| crystal | space group | theory | remark | energy of mixing from Cs2PdI2Br4 and Na2PdI2Br4 in the I4/mmm structure [meV/atom] |
|---|---|---|---|---|
| CsNaPdI2Br4 | I-4m2 | r2SCAN | doubtful: the cell and its end members may not have kept one structure | 6.795 |